MACE-MPA-0 (machine-learned potential) run on tetragonal MgRb2SiTe4 in I-42m finished: elastic constant C11 = 19.95 GPa, elastic constant C12 = 9.33 GPa, elastic constant C13 = 5.32 GPa, elastic constant C33 = 51.02 GPa, elastic constant C44 = -3.68 GPa
HSE run on monoclinic Be2Si2BiSb3 in C2 finished: hole mass (harmonic mean over directions) = 0.163 m_e, energy of mixing from BeSiSb2 and BeSiBi2 in the I-42d structure = 1.277 meV/atom